r2SCAN meta-GGA gives interstitial H near the interface of amorphous ZrO2 on amorphous Al2O3 (0.6 Å into the amorphous Al2O3 from interface 1, bonded to 1 O at charge +1, bonded to 1 Al + 1 Zr at charge -1) (remark: one site in one model; the H stays a proton, with its electrons on the stack's own atoms; the same calculation in HSE06 missed its lab check) an effective U for charge state 0 of -1.62 eV.

B2GP-PLYP-D3(BJ)//ωB97X-D3(BJ) gives the gas-phase dissociative ionization e⁻ + SnHEt2 → SnEt2 + H⁺ + 2 e⁻ (remark: not checked against measurements) a reaction threshold energy from thermochemistry at 0 K of 15.45 eV.

r²SCAN+rVV10 predicts that single Pt atom on freestanding 1H-MoS2 monolayer with one S vacancy in the top S layer (initial adsorption site, atom arriving from below) has a Bader charge of Pt of 0.10 e, a Hirshfeld spin population of Pt, N↑ − N↓ of 0.00 Bohr magnetons, a net magnetic moment (spin) of 0 Bohr magnetons, a shortest Pt–S interatomic distance of 2.26 Å and a shortest Pt–Mo interatomic distance of 2.68 Å.

DFT (PBEsol) predicts that the band of the bend of OH bonded to Al (mixed with the torsion of OH2 bonded to Al; the higher in wavenumber of 2 such; 5 modes per cell) on AlN(0001) covered by 3/4 ML OH + 1/4 ML H2O at Al atop sites (cell covering 1.0 square nanometres) (remark: not checked against measurements; the slab has an unscreened polarization field) has an infrared band strength per cell for out-of-plane polarisation of 99 km/mol.

RPBE on r²SCAN geometries predicts that an Ag-on-Ta substitution (Ag_Ta) in N5 Ta4 [No. 87] (Δμi ≤ 0 and vacancy E_f ≥ 0 as the only bounds on the rich limits, no limits from other compounds) (remark: not checked against measurements) has a heat of solution of bulk silver at the Ta-rich limit of 4.99 eV and a heat of solution of bulk silver at the N-rich limit of 3.23 eV.

r²SCAN+rVV10 predicts that the reaction Si-C + H2O → Si-OH + H-C of one molecule with one Si-C bond in hydrogenated amorphous silicon carbon nitride (SiCN:H) with 39 at.% H (model composition Si36N22C28H54) (local environment of one typical 1.85 Å bond: 1 H, 1 N and 2 C around the attacked Si, 1 H and 3 Si around the departing C, with angles of 106°, 110° and 116° to the bond at the latter) (remark: this method missed its lab check on reaction energies; the glass is a bond-switching model) has a ΔEr with respect to the isolated gas molecule and the empty glass host (exothermic if < 0) of 0.44 eV.

harmonic transition-state theory on RPBE//rev-vdW-DF2 gives CHCHCHCHCHCH* → 2 CHCHCH* on Cu(111) a 200 °C forward rate constant, log10(k/s⁻¹) of -3.2, a 300 °C forward rate constant, log10(k/s⁻¹) of -0.3, a 400 °C forward rate constant, log10(k/s⁻¹) of 1.8 and a log10 of the backward rate constant in site⁻¹ s⁻¹ at 300 °C and unit coverages of 9.0.

r2SCAN meta-GGA predicts that the antipolar Pbca phase of HfO2 with Y and Nb substituted on 6.25% and 6.25% of the cation sites, respectively (relaxed lattice parameters and positions (zero stress), one Hf28Y2Nb2O64 SQS, no configurational averaging) (remark: not checked against measurements) has an E − E_Pca2_1 of -13.9 meV per formula unit.

PW6B95-D3(BJ)//ωB97X-D3(BJ) predicts that the reactant complex of the gas-phase abstraction Pt(CH3)2(cod) + CH3 → Pt(CH2)(CH3)(cod) + CH4 (doublet; cod: 1,5-cyclooctadiene) (remark: not checked against measurements) has a ΔH(298 K) relative to separated reactants of -28.3 kJ mol⁻¹.

optB88-vdW//rev-vdW-DF2 predicts that CH3CH(a) → CH2CH(a) + H(a) on the Si-terminated (10-12) face of TaSi2 (remark: the same calculation in rev-vdW-DF2 missed its lab check) has an activation energy from the adsorbed reactant of 0.72 eV.

r²SCAN+rVV10 predicts that ZrO2 (polar orthorhombic, No. 29) doped with Y and V on 9.38% and 9.38% of the cation sites respectively (relaxed lattice parameters and positions (zero stress), one Zr26Y3V3O64 SQS, no configurational averaging) (remark: the polar phase is strongly distorted) has an effective coordination number (ECN) of Y of 6.7, a d_mean(Y), bond length of 2.270 Å, an effective coordination number (ECN) of Zr of 6.2, a d_mean(Zr), bond length of 2.127 Å, an effective coordination number (ECN) of V of 4.6 and a d_mean(V), bond length of 1.826 Å.

rev-vdW-DF2 gives the transition state for diffusion of H into the Ni-terminated δ-Ni2Si(100) surface (axes b < a < c, 1.9 H atoms/nm², between its most stable site on the surface and that up to 2.15 Å deep) a maximum host-atom displacement Δr_max of 0.52 Å and a host strain energy E_strain of 0.17 eV.

r²SCAN+rVV10//rev-vdW-DF2 predicts that MoOCl3(a) → MoOCl2(a) + Cl(a) on the Si-terminated (110) face of Mo3Si (remark: this method puts whole depositions too far uphill) has a reaction energy relative to isolated adsorbed species, without coadsorbate interactions of -0.18 eV.

DFT-LDA gives wurtzite AlN with Y on 16.7% of the cation sites, with the dopants filling adjacent basal planes in turn (stress-free, Al40Y8N48 cell, uniform polarization reversal through the layered hexagonal structure) a c-axis spontaneous polarization, half the polarization change on switching of 125.7 μC/cm².

r²SCAN+rVV10 predicts that a surface O atom (bonded to H and Hf, and to Zr of the adsorbate; donating an H bond to O; level with the adsorbate-free surface's top heavy atom) beside intact adsorbed ZrCp(NMe2)3 on a-HfO2 (6.7 OH/nm²) (surface concentration Γ = 0.84 nm⁻²) (remark: one small patch, and a learned potential made the glass; a bond of the surface opens) has an O-H bond distance of 1.00 Å, an O-Hf bond distance of 2.07 Å, an oxygen–zirconium bond distance to the adsorbate of 2.14 Å and a H-bond distance between its own H and the accepting O atom of 1.56 Å.

rev-vdW-DF2 predicts that adsorbed CCHCHCHCCC on Al/Ni-terminated NiAl(110) has a minimum adsorbate–surface C–Ni distance of 1.93 Å, a minimum adsorbate–surface C–Al distance of 2.09 Å and a max. C-C bond length (adsorbate) of 1.42 Å.

rev-vdW-DF2 gives an adlayer of AlCl on Mo(110) (1.12 nm² cell) (remark: not checked against measurements) an E_ads per adsorbate at 0.9 nm⁻² (average, negative = bound) of -2.71 eV, an E_ads per adsorbate at 7.1 nm⁻² (average, negative = bound) of -2.99 eV, an E_ads per adsorbate at 8.9 nm⁻² (average, negative = bound) of -2.99 eV, an E_ads per adsorbate at 10.7 nm⁻² (average, negative = bound) of -2.88 eV, an E_ads per adsorbate at 11.6 nm⁻² (average, negative = bound) of -2.61 eV and an E_ads per adsorbate at 12.5 nm⁻² (average, negative = bound) of -2.41 eV.

DD-RSH-CAM gives Mn on Ga's site in alpha-Ga2O3 [R-3c] (remark: the carriers may be the host's own; a charge may not be stable; this method missed its lab check) a most positive stable charge of 4 e.

transition-state theory on rev-vdW-DF2//r²SCAN+rVV10 gives the etch step (*Si)2(*SiCl)SiCl + H2O(g) → (*Si)2SiCl(OH) + *SiHCl (H2O breaking the Si-Si dimer bond) on (2×1)-reconstructed Si(100) surface with each dimer atom capped by a single Cl (computational cell spanning 1.18 nm² in the surface plane) (remark: r2SCAN+rVV10 missed its lab check on barriers) a common logarithm of the rate in s⁻¹ per empty site for crossing the barrier from the gas at 1 Torr and 25 °C of -16.3, a common logarithm of the rate in s⁻¹ per empty site for crossing the barrier from the gas at 1 Torr and 250 °C of -8.4 and a common logarithm of the rate in s⁻¹ per empty site for crossing the barrier from the gas at 1 Torr and 600 °C of -4.1.

r²SCAN with HSE06 band edges gives Fe in an interstitial position (Fe_i) in zinc blende aluminum monophosphide (remark: a lower state may be missing; a further charge may be stable) a most positive stable charge of 2 e and a minimum stable charge q_min of 0.00 e.

PW6B95-D3(BJ)//ωB97X-D3(BJ) gives the exchange reaction MoF6(g) + AlCl3(g) → MoClF5(g) + AlCl2F(g) (remark: not checked against measurements) a ΔHr(T = 298 K) of 0.0 kJ mol⁻¹.

ωB97M-V/C-PCM//B3LYP-D4 gives the Ga(OH)2(H2O)-NHGa(OH)2(H2O) + 2 HF reaction (aqueous, Ga-N cleavage, GaN cluster model) (microsolvated by 3 additional H2O, c(preassociated etchant) = 1 mol/L, entering ligand first adds to the metal center) (remark: this method missed its lab check; rough, as its top isn't a saddle; the metal has fewer neighbors than in many solids, so may react far more easily than its film; the metal may hold too few waters; ωB97M-V's barriers on metals are below measured ones; forms with a further bridge, which can be much lower, were left out) an overall free-energy barrier ΔG‡ (25 °C, largest climb from the reactants or any earlier minimum) of 64.8 kJ mol⁻¹ and a log10 of the per-bond transition state theory rate in s⁻¹ at 25 °C with 1 M preformed etchant complex of 1.4.

B2GP-PLYP-D3(BJ)//ωB97X-D3(BJ) gives the gas-phase dissociative ionization e⁻ + TiBr2 → TiBr + Br⁺ + 2 e⁻ (remark: not checked against measurements) a reaction threshold energy from thermochemistry at 0 K of 16.11 eV.

r²SCAN+rVV10 gives polar orthorhombic (Pca21) HfO2 with Y on 6.25% of the cation sites, Si on 3.12% of the cation sites and compensating vacancies on 1.56% of the O sites (stress-free, one quasi-random Hf29Y2SiO63 cell) an average dynamical charge of Y, Born (transverse) of 3.99 e, an average dynamical charge of Hf, Born (transverse) of 5.17 e, an average dynamical charge of Si, Born (transverse) of 3.87 e and an average dynamical charge of O, Born (transverse) of -2.57 e.